First-principles data

compound & symmetry & case & theory & remark & (+/0) donor level above the valence band [eV] & (+/0) donor level below the conduction band [eV] \\
\hline
K3VO3S & P21/m & Mo replacing vanadium (Mo_V) & HSE06 hybrid DFT & further charges may be stable & 2.89 & 1.44 \\